## Sn$_2$RuLa$_5$ (Pbam, #55), (010) facet, 12.5 Å thick
r2SCAN results
work function: 2.9 eV

## SnTi$_2$N (R3m, #160), (11$\bar{2}$0) facet, 9.2 Å thick
PBEsol results
work function: 3.7 eV

## La2RhPdGe4 (Amm2), (110) surface, 7.7 Å film
PBEsol results
work function: 3.8 eV

## SnRh$_2$Fe (I4/mmm, #139), (100) facet, 6.1 Å thick
SOGGA results
work function: 4.5 eV

## MoWGe$_2$ (P$\bar{6}$m2, #187), (11$\bar{2}$0) facet, 11.1 Å thick
r2SCAN results
work function: 4.5 eV

## ZnIr$_4$Fe, slab cut parallel to the (110) plane, ~8 Å thick, outermost Fe replaced by Mn
PBEsol results
work function: 5.2 eV

## Ta$_5$Ti (P2$_1$/m, #11), (100) facet, 10.7 Å thick
N12 results
work function: 3.6 eV

## PtCaP (P2$_1$3, #198), (110) facet, 8.7 Å thick
TASK results
work function: 2.1 eV

## NiSrGe$_2$ (R$\bar{3}$m, #166), (11$\bar{2}$0) facet, 6.0 Å thick
PBEsol results
work function: 3.4 eV

## BiCu$_2$Ba$_2$S$_5$ (C2/m, #12), (010) facet, 6.0 Å thick
HSE06 results
work function: 4.3 eV

## VPd, (001) film, about 12 Å thick
HSE03 results
work function: 4.9 eV

## InPt$_2$Sc, slab cut parallel to the (110) plane, ~9 Å thick, outermost In replaced by Ga
r2SCAN results
work function: 4.1 eV

## ZnRhSr$_2$ (R3m, #160), (11$\bar{2}$0) facet, 6.5 Å thick
HSE12s results
work function: 3.0 eV

## Pd$_2$Ca$_6$Ge (P$\bar{6}$2m, #189), (10$\bar{1}$0) facet, 6.7 Å thick
BEEF-vdW results
work function: 2.7 eV

## Ca5PdAg4 (P4/mmm), (110) surface, 7.6 Å film
r2SCAN results
work function: 2.9 eV

## In$_5$Hf$_2$ (P4/mbm, #127), (100) facet, 10.2 Å thick
r2SCAN+SOC results
work function: 3.8 eV

## Hf2PdAu3 (P4mm), (110) surface, 9.9 Å film
HISS results
work function: 4.7 eV

## Ti$_6$C$_3$N$_2$ (C2/m, #12), (110) facet, 8.7 Å thick
PBEsol results
work function: 2.9 eV

## PtRh$_2$Sc$_3$ (P4/mmm, #123), (101) facet, 9.1 Å thick
PBEsol results
work function: 3.4 eV

## HfTaS2Se2 (Cm), sheet, 2 layers
rVV10 results
remark: doubtful
work function: 5.0 eV

## InNb$_8$ (I4/mmm, #139), (100) facet, 4.9 Å thick
HSE06 results
work function: 3.5 eV

## ReSrBa$_2$O$_6$ (C2/m, #12), (010) facet, 8.9 Å thick
HSE06 results
work function: 2.5 eV

## CoNi5 (Cmmm), (100) surface, 10.4 Å film
HSEsol results
remark: doubtful: the run may have ended in a false, metastable or unconverged electronic or spin state
work function: 4.5 eV

## Co$_3$Cr, slab cut parallel to the (0001) plane, ~8 Å thick
LDA results
remark: doubtful
work function: 5.4 eV

## Rh$_2$KP$_2$ (I4/mmm, #139), (101) facet, 3.7 Å thick
vdW-DF3-opt1 results
work function: 4.4 eV

## Ta2WCu (P4/mmm), (110) surface, 6.9 Å film
HSE06 results
work function: 4.8 eV

## VIr8, (110) film, about 11 Å thick ({100} on the underlying cubic axes)
LDA results
work function: 5.6 eV

## NiSc (Pm$\bar{3}$m, #221), (110) facet, 8.8 Å thick
LDA results
work function: 3.7 eV

## alpha-Sr2CrO4 (I4/mmm), (001) surface, 6.3 Å film
LDA results
work function: 2.8 eV

## PtRuO$_4$ (P2$_1$/c, #14), (010) facet, 4.5 Å thick
PBEsol results
work function: 6.2 eV

## CuPt$_2$Co$_2$ (Imm2, #44), (110) facet, 6.4 Å thick
HISS results
remark: doubtful: the run may have ended in a false, metastable or unconverged electronic or spin state
work function: 4.9 eV

## Rh$_3$RuHf$_4$ (I4/mmm, #139), (100) facet, 9.0 Å thick
HSE06 results
work function: 4.2 eV